DFT results

Zn2AlGaP2O2 in Pc by PBEsol → conduction-band effective mass 0.18 m_0
GaAl2SbP2 in Cm by revTPSS → conduction-band effective mass 0.33 m_0